{"compound": "amorphous mixed oxide of indium, gallium and zinc in the atomic proportions 1:3:2", "system": "Ga atom (bonded to 4 O; 3.24 Å from the defect) at an O vacancy (charge +2; the missing O was bonded to 1 In, 1 Ga and 1 Zn; nearest metals Zn at 2.4 Å, In at 2.9 Å, Ga at 3.2 Å, Ga at 3.3 Å and Ga at 3.4 Å)", "method": "r²SCAN", "remark": "such values missed their lab check; a learned potential made the glass", "⁷¹Ga NMR quadrupolar coupling parameter C_Q [MHz]": -28.6, "electric field gradient asymmetry parameter": 0.87}
{"compound": "InGaZnO4 quenched into the amorphous state at 3 K ps⁻¹", "system": "Ga atom (bonded to 4 O; 3.63 Å from the defect) at interstitial H (charge +1; as a hydroxyl; nearest metals Ga at 2.5 Å, Ga at 2.5 Å, In at 2.7 Å, In at 2.7 Å and In at 3.0 Å)", "method": "HSE06 on r2SCAN geometries", "remark": "such values missed their lab check; a learned potential made the glass", "⁷¹Ga NMR quadrupolar coupling parameter C_Q [MHz]": 15.7}
{"compound": "amorphous mixed oxide of indium, gallium and zinc in the atomic proportions 2:1:1", "system": "Ga atom (bonded to 4 O at 1.83 to 1.92 Å), defect-free quenched configuration #7", "method": "HSE06 on r2SCAN geometries", "remark": "such values missed their lab check; a learned potential made the glass", "⁷¹Ga NMR quadrupolar coupling parameter C_Q [MHz]": 24.5}
{"compound": "non-crystalline Ga-Zn oxide of metal composition Ga:Zn = 1:1", "system": "Ga atom (bonded to 4 O at 1.81 to 1.89 Å), defect-free quenched configuration #2", "method": "r²SCAN", "remark": "such values missed their lab check; a learned potential made the glass", "⁷¹Ga NMR quadrupolar coupling parameter C_Q [MHz]": 18.0, "electric field gradient asymmetry parameter": 0.82}
{"compound": "amorphous mixed oxide of indium, gallium and zinc in the atomic proportions 4:2:3", "system": "Ga atom (bonded to 4 O; 2.64 Å from the defect) at interstitial H (charge -1; as a hydroxyl; nearest metals Ga at 2.3 Å, Zn at 2.5 Å, Zn at 2.5 Å, Zn at 2.5 Å and Ga at 2.6 Å)", "method": "LAK on r2SCAN geometries", "remark": "such values missed their lab check; a learned potential made the glass; it may ionize in a larger cell; metals trap two of the electrons, and in HSE06 such forms are almost never as stable as charge +1; the sign means little, as η is near 1", "⁷¹Ga NMR quadrupolar coupling parameter C_Q [MHz]": 19.6}
{"compound": "Ga2O3 in the amorphous phase", "system": "Ga atom (neighbours O at 1.89, 1.91, 1.97 and 2.07 Å; H at 1.60 Å; nearest metal Ga at 2.93 Å; 1.6 Å from the defect) at an O vacancy holding two H (charge 0; as two H on metals; the missing O was bonded to 3 Ga; nearest metals Ga at 1.7 Å, Ga at 1.9 Å, Ga at 2.1 Å, Ga at 2.9 Å and Ga at 3.2 Å)", "method": "LAK on r2SCAN geometries", "remark": "such values missed their lab check; a learned potential made the glass", "⁷¹Ga NMR quadrupolar coupling parameter C_Q [MHz]": -19.2, "electric field gradient asymmetry parameter": 0.48}
{"compound": "non-crystalline In-Ga oxide of metal composition In:Ga = 1:5", "system": "Ga atom (neighbours O at 1.94, 1.96, 1.99 and 1.99 Å; H at 1.60 Å; nearest metal Ga at 2.96 Å; 1.6 Å from the defect) at interstitial H (charge -1; as H on metal; nearest metals Ga at 1.6 Å, In at 2.5 Å, Ga at 3.0 Å, Ga at 3.2 Å and Ga at 3.5 Å)", "method": "HSE06 on r2SCAN geometries", "remark": "such values missed their lab check; a learned potential made the glass; usually not the lowest form at this charge; the sign means little, as η is near 1", "⁷¹Ga NMR quadrupolar coupling parameter C_Q [MHz]": -29.2, "electric field gradient asymmetry parameter": 0.98}
{"compound": "non-crystalline Ga-Zn oxide of metal composition Ga:Zn = 1:2", "system": "Ga atom (bonded to 4 O; 3.45 Å from the defect) at interstitial H (charge -1; as H on metal; nearest metals Ga at 1.5 Å, Zn at 2.2 Å, Zn at 2.3 Å, Zn at 2.9 Å and Zn at 3.4 Å)", "method": "LAK on r2SCAN geometries", "remark": "such values missed their lab check; a learned potential made the glass; usually not the lowest form at this charge", "⁷¹Ga NMR quadrupolar coupling parameter C_Q [MHz]": 23.7}
{"compound": "non-crystalline In-Ga oxide of metal composition In:Ga = 3:1", "system": "Ga atom (bonded to 5 O at 1.85 to 2.07 Å), defect-free quenched configuration #1", "method": "r²SCAN", "remark": "such values missed their lab check; a learned potential made the glass", "⁷¹Ga NMR quadrupolar coupling parameter C_Q [MHz]": -16.5, "electric field gradient asymmetry parameter": 0.85}
{"compound": "amorphous mixed oxide of indium, gallium and zinc in the atomic proportions 1:4:1", "system": "Ga atom (bonded to 5 O at 1.85 to 2.04 Å), defect-free quenched configuration #1", "method": "r2SCAN with semicore states", "remark": "such values missed their lab check; a learned potential made the glass", "⁷¹Ga NMR quadrupolar coupling parameter C_Q [MHz]": -21.6}
{"compound": "amorphous mixed oxide of indium, gallium and zinc in the atomic proportions 2:2:1", "system": "Ga atom (bonded to 4 O at 1.80 to 1.89 Å) (the higher in coupling of 2 such), defect-free quenched configuration #4", "method": "LAK on r2SCAN geometries", "remark": "such values missed their lab check; a learned potential made the glass", "⁷¹Ga NMR quadrupolar coupling parameter C_Q [MHz]": -16.7}
{"compound": "amorphous mixed oxide of indium, gallium and zinc in the atomic proportions 2:1:2", "system": "Ga atom (bonded to 4 O; 2.65 Å from the defect) at interstitial H (charge +1; as a hydroxyl; nearest metals Ga at 2.3 Å, Zn at 2.5 Å, In at 2.5 Å, Ga at 2.6 Å and Zn at 2.9 Å)", "method": "HSE06 on r2SCAN geometries", "remark": "such values missed their lab check; a learned potential made the glass", "⁷¹Ga NMR quadrupolar coupling parameter C_Q [MHz]": 18.6}
{"compound": "non-crystalline In-Ga oxide of metal composition In:Ga = 1:2", "system": "Ga atom (bonded to 4 O; 2.98 Å from the defect) at an O vacancy holding one H (charge +1; as H on metal; the missing O was bonded to 2 In and 1 Ga; nearest metals Ga at 1.9 Å, In at 2.2 Å, In at 2.4 Å, Ga at 3.0 Å and Ga at 3.4 Å)", "method": "LAK on r2SCAN geometries", "remark": "such values missed their lab check; a learned potential made the glass; the sign means little, as η is near 1", "⁷¹Ga NMR quadrupolar coupling parameter C_Q [MHz]": -13.6}
{"compound": "amorphous In-Ga oxide (In:Ga = 1:1)", "system": "Ga atom (bonded to 5 O; 3.68 Å from the defect) at interstitial H (charge -1; as a hydroxyl; nearest metals Ga at 2.5 Å, In at 2.6 Å, Ga at 2.8 Å, In at 3.2 Å and In at 3.3 Å)", "method": "r²SCAN", "remark": "such values missed their lab check; a learned potential made the glass; metals trap two of the electrons, and in HSE06 such forms are almost never as stable as charge +1", "⁷¹Ga NMR quadrupolar coupling parameter C_Q [MHz]": 16.7, "electric field gradient asymmetry parameter": 0.16}
{"compound": "amorphous In-Ga-Zn oxide (In:Ga:Zn = 1:3:6)", "system": "Ga atom (bonded to 4 O at 1.80 to 1.87 Å) (the 3rd highest in coupling of 4 such), defect-free, quenched sample 3", "method": "LAK on r2SCAN geometries", "remark": "such values missed their lab check; a learned potential made the glass; the sign means little, as η is near 1", "⁷¹Ga NMR quadrupolar coupling parameter C_Q [MHz]": 12.5}
{"compound": "amorphous mixed oxide of indium, gallium and zinc in the atomic proportions 3:1:2", "system": "Ga atom (bonded to 4 O; 3.09 Å from the defect) at interstitial H (charge -1; as a hydroxyl; nearest metals In at 2.6 Å, In at 2.6 Å, Ga at 2.7 Å, Zn at 2.8 Å and In at 3.1 Å)", "method": "LAK on r2SCAN geometries", "remark": "such values missed their lab check; a learned potential made the glass; it may ionize in a larger cell; metals trap two of the electrons, and in HSE06 such forms are almost never as stable as charge +1", "⁷¹Ga NMR quadrupolar coupling parameter C_Q [MHz]": -17.1}